Simulation summary

crystal; case; functional; remark; log10 of the Eyring rate per bond in s⁻¹ (80 °C, 1 mol/L of etchant)
Ge–Ge bond-breaking reaction between OH⁻ and Ge(SiH₃)₂(OH)-GeH₃, a cluster model for SiGe, in water; 3 further explicit waters, etchant at 1 mol/L, associative path; PBE0-D3(BJ)/SMD//B3LYP-D4; "this method missed its lab check; the change with temperature is unreliable; ωB97M-V's barriers for Ge and SiGe are far above those from measured etch rates"; -2.4
the aqueous cleavage of the Si-C bond of Si(OH)3-C2H5 (a cluster model of a low-k film, as made or after a plasma) by OH⁻; 3 further explicit waters, etchant at 1 mol/L, associative path; PBE0-D3(BJ)/SMD//B3LYP-D4; "this method missed its lab check; the change with temperature is unreliable"; -8.8